Calculated properties

According to r²SCAN-D4/SMD//B3LYP-D4, the oxidation of the Si-Si bond in the silicon cluster model SiF₃-SiH₂F by H₂O₂ in aqueous solution (microsolvated by 3 additional H2O, c(etchant) = 1 mol/L, oxidation in multiple steps) (remark: this method missed its lab check) has a relative Gibbs energy of the post-reaction complex (25 °C, separated reactants as zero) of -569.5 kJ/mol.
At the ωB97M-V/C-PCM//B3LYP-D4 level, the aqueous-phase reaction of OH⁻ with GeH₂(GeH₃)-GeH₃ (Ge cluster model) that breaks the Ge-Ge bond (1 M etchant, no further explicit water, associative path) (remark: this method missed its lab check; with so few waters the separated reactants lie too high, so the etchant seems too reactive) shows a relative Gibbs energy of the post-reaction complex (25 °C, separated reactants as zero) of 18.7 kJ/mol.
According to r²SCAN-D4/SMD//B3LYP-D4, the aqueous-phase H₃PO₄ attack that cleaves the Ti–O bond of the Ti-silicate model cluster TiF₃-OSi(OH)₃ (plus 3 explicit H2O, etchant conc. 1 M, route beginning with attachment of the incoming group to the metal) (remark: this method missed its lab check; includes the metal's uptake of water; the metal may hold too few waters; forms with a further bridge, which can be much lower, were left out) has a relative Gibbs energy of the post-reaction complex (25 °C, separated reactants as zero) of -48.4 kJ/mol.
According to ωB97M-V/SMD//B3LYP-D4, the aqueous Si(OH)₂F-CH₂SiH₃ + NH₂O⁻ reaction (Si-C bond broken, SiC or SiCO cluster model) (microsolvated by 3 extra waters, 1 mol/L etchant, associative route) (remark: this method missed its lab check) has a relative Gibbs energy of the post-reaction complex (25 °C, separated reactants as zero) of -105.1 kJ/mol.
At the r²SCAN-D4/SMD//B3LYP-D4 level, the attack of aqueous F⁻, accompanied by NH₄⁺, on SiCN (modeled by the Si(CH₃)(OH)₂-NHSiH₃ cluster) with rupture of the Si–N bond (microsolvated by 3 additional H2O, c(preassociated etchant) = 1 mol/L, associative path) (remark: this method missed its lab check) shows a relative Gibbs energy of the post-reaction complex (25 °C, separated reactants as zero) of -16.5 kJ/mol.
According to ωB97M-V/C-PCM//B3LYP-D4, hydrolytic cleavage of the Si-O linkage of Si(CF₃)(OH)₂-OSiH₃ in neutral water (cluster model, low-k film or silane monolayer) (associative pathway in pure water, 3 extra explicit H2O) (remark: this method missed its lab check) has a relative Gibbs energy of the post-reaction complex (25 °C, separated reactants as zero) of 22.7 kJ/mol.
At the PBE0-D3(BJ)/SMD//B3LYP-D4 level, the aqueous cleavage of the Si-Sb bond of Si(OH)3-SbH2 (a cluster model of antimony-doped silicon) by water (3 further explicit waters, in pure water, associative path) (remark: this method missed its lab check) shows a relative Gibbs energy of the post-reaction complex (25 °C, separated reactants as zero) of -57.6 kJ/mol.
At the ωB97M-V/SMD//B3LYP-D4 level, aqueous-phase HF₂⁻ attack cleaving the Sn–N linkage of the Sn(OH)₃-NHSn(OH)₃ cluster representing an oxidized tin nitride surface (plus 3 explicit H2O, etchant conc. 1 M, route beginning with attachment of the incoming group to the metal) (remark: this method missed its lab check; includes the metal's uptake of water; the metal may hold too few waters; forms with a further bridge, which can be much lower, were left out) shows a relative Gibbs energy of the post-reaction complex (25 °C, separated reactants as zero) of -176.6 kJ/mol.
At the PBE0-D3(BJ)/SMD//B3LYP-D4 level, H₃O⁺-assisted cleavage of the Ga–O bond by HF in water for the GaF₂(H₂O)-OGa(OH)₂(H₂O) cluster model of Ga₂O₃ (reactants plus 3 explicit H2O, preformed etchant complex conc. 1 M, incoming group attaches to the metal first) (remark: this method missed its lab check; includes the metal's uptake of water; the metal may hold too few waters; forms with a further bridge, which can be much lower, were left out) shows a relative Gibbs energy of the post-reaction complex (25 °C, separated reactants as zero) of -37.9 kJ/mol.
At the DLPNO-CCSD(T)/CBS//B3LYP-D4 plus ωB97M-V/SMD solvation level, the aqueous cleavage of the Si-Si bond of Si(NH2)3-SiH3 (a cluster model of silicon-rich nitride) by water (associative pathway in pure water, 3 extra explicit H2O) (remark: this method missed its lab check) shows a relative Gibbs energy of the post-reaction complex (25 °C, separated reactants as zero) of -118.9 kJ/mol.
At the ωB97M-V/C-PCM//B3LYP-D4 level, the aqueous cleavage of the Mo-O bond of MoO2(OH)-OMoO2OH (a cluster model of MoO3) by H2SO4 (3 further explicit waters, etchant at 1 mol/L, its parts already together, a path on which the metal first binds the new group) (remark: this method missed its lab check; includes the metal's uptake of water; the metal may hold too few waters; forms with a further bridge, which can be much lower, were left out) shows a relative Gibbs energy of the post-reaction complex (25 °C, separated reactants as zero) of -12.9 kJ/mol.
According to PBE0-D3(BJ)/SMD//B3LYP-D4, the aqueous cleavage of the Ta-O bond of TaO(OH)2-OTaO(OH)2 (a cluster model of Ta2O5) by F⁻ (4 further explicit waters, etchant at 1 mol/L, a path on which the metal first binds the new group) (remark: this method missed its lab check; includes the metal's uptake of water; the metal may hold too few waters; forms with a further bridge, which can be much lower, were left out) has a relative Gibbs energy of the post-reaction complex (25 °C, separated reactants as zero) of -73.4 kJ/mol.
According to r²SCAN-D4/SMD//B3LYP-D4, aqueous-phase HF₂⁻ attack cleaving the Ti–N linkage of the Ti(OH)₃-NHTi(OH)₃ cluster representing an oxidized titanium nitride surface (plus 3 explicit H2O, etchant conc. 1 M, route beginning with attachment of the incoming group to the metal) (remark: this method missed its lab check; includes the metal's uptake of water; the metal may hold too few waters; forms with a further bridge, which can be much lower, were left out) has a relative Gibbs energy of the post-reaction complex (25 °C, separated reactants as zero) of -146.7 kJ/mol.
At the r²SCAN-D4/SMD//B3LYP-D4 level, the aqueous cleavage of the Ge-O bond of Ge(OH)3-OGe(OH)3 (a cluster model of GeO2) by acid hydrolysis with H3O⁺ (1 further explicit water, etchant at 1 mol/L, associative path) (remark: this method missed its lab check; with so few waters the separated reactants lie too high, so the etchant seems too reactive) shows a relative Gibbs energy of the post-reaction complex (25 °C, separated reactants as zero) of 26.0 kJ/mol.
At the ωB97M-V/SMD//B3LYP-D4 level, the Ge–Ge bond-breaking reaction of NH₄⁺/HF₂⁻ with GeH(OH)₂-GeH₃, a cluster model for germanium, in water (microsolvated by 3 additional H2O, c(preassociated etchant) = 1 mol/L, associative path) (remark: this method missed its lab check) shows a relative Gibbs energy of the post-reaction complex (25 °C, separated reactants as zero) of -10.6 kJ/mol.
At the LC-ωPBE-D3(BJ)/SMD//B3LYP-D4 level, the aqueous cleavage of the Si-N bond of SiF3-N(SiH3)2 (a cluster model of silicon nitride) by acid hydrolysis with H3O⁺ (4 further explicit waters, etchant at 1 mol/L, associative path) (remark: this method missed its lab check; probably too high, as the hydronium must stay beside the bond) shows a relative Gibbs energy of the post-reaction complex (25 °C, separated reactants as zero) of -10.4 kJ/mol.
According to LC-ωPBE-D3(BJ)/SMD//B3LYP-D4, Si–Si bond scission by OH⁻ in water for the silicon model cluster SiH(SiH₃)₂–SiH₃ (1 M etchant, no further explicit water, associative path) (remark: this method missed its lab check; with so few waters the separated reactants lie too high, so the etchant seems too reactive) has a relative Gibbs energy of the post-reaction complex (25 °C, separated reactants as zero) of -65.6 kJ/mol.
According to LC-ωPBE-D3(BJ)/SMD//B3LYP-D4, Si-H bond cleavage in SiH₂(CH₃)-H, a cluster model of H-rich SiC or SiCO, by aqueous OH⁻ (microsolvated by 3 extra waters, 1 mol/L etchant, associative route) (remark: this method missed its lab check) has a relative Gibbs energy of the post-reaction complex (25 °C, separated reactants as zero) of -67.0 kJ/mol.
At the ωB97M-V/C-PCM//B3LYP-D4 level, Si-Si bond cleavage in SiH₂(SiH₃)-SiH₃ (a cluster model of silicon) by F⁻ in aqueous solution (microsolvated by 6 extra waters, 1 mol/L etchant, associative route) (remark: this method missed its lab check) shows a relative Gibbs energy of the post-reaction complex (25 °C, separated reactants as zero) of -35.0 kJ/mol.
At the ωB97M-V/C-PCM//B3LYP-D4 level, Ga(OH)₂(H₂O)–AsH₂ + H₃O⁺(aq) (Ga–As acid hydrolysis, GaAs cluster model) (hydrolytic pathway, 1 M etchant, 2 added explicit waters) (remark: this method missed its lab check; includes the metal's uptake of water; the metal may hold too few waters) shows a relative Gibbs energy of the post-reaction complex (25 °C, separated reactants as zero) of -4.3 kJ/mol.
At the PBE0-D3(BJ)/SMD//B3LYP-D4 level, Al–O bond cleavage in the aluminum silicate cluster model Al(OH)₂(H₂O)–OSi(OH)₃ by HF with H₃O⁺ in aqueous solution (reactants plus 3 explicit H2O, preformed etchant complex conc. 1 M, incoming group attaches to the metal first) (remark: this method missed its lab check; includes the metal's uptake of water; the metal may hold too few waters; forms with a further bridge, which can be much lower, were left out) shows a relative Gibbs energy of the post-reaction complex (25 °C, separated reactants as zero) of -64.9 kJ/mol.
According to LC-ωPBE-D3(BJ)/SMD//B3LYP-D4, the H₃PO₄-induced splitting of the Si–N bond in a water-solvated silicon nitride cluster (SiF₃-N(SiH₃)₂) (microsolvated by 6 extra waters, 1 mol/L etchant, associative route) (remark: this method missed its lab check) has a relative Gibbs energy of the post-reaction complex (25 °C, separated reactants as zero) of -10.5 kJ/mol.
At the ωB97M-V/SMD//B3LYP-D4 level, H₃O⁺-assisted cleavage of the Si–O bond by H₃PO₄ in water for the Si(OSiH₃)F₂-OSiH₃ cluster model of SiO₂ (microsolvated by 3 additional H2O, c(preassociated etchant) = 1 mol/L, associative path) (remark: this method missed its lab check) shows a relative Gibbs energy of the post-reaction complex (25 °C, separated reactants as zero) of 48.7 kJ/mol.
According to ωB97M-V/SMD//B3LYP-D4, cleavage of the lateral-edge Si-O bond of SiF-O at a corner of the Si₆O₉ prism cluster for SiO₂, other corners H-terminated, by H₃PO₄ in aqueous solution (microsolvated by 3 extra waters, 1 mol/L etchant, associative route) (remark: this method missed its lab check) has a relative Gibbs energy of the post-reaction complex (25 °C, separated reactants as zero) of 28.4 kJ/mol.